DFT results

r2SCAN+SOC predicts that trigonal Ga3Al3N4P2 [P3m1, trigonal] has an electronic DOS in a window of about ±0.4 eV centered on the Fermi energy of 0.040 states/eV per atom.

r²SCAN predicts that a thin film exposing the (0001) face of Mn2Ga2Sn (roughly 15 angstroms thick, using the ordered phase's crystallographic axes, outermost gallium atoms replaced by cadmium) has an electronic DOS in a window of about ±0.2 eV centered on the Fermi energy of 0.515 states/eV per atom, a DOS spin polarization near E_F of -54.23 % and a maximum local spin moment of 3.217 μB.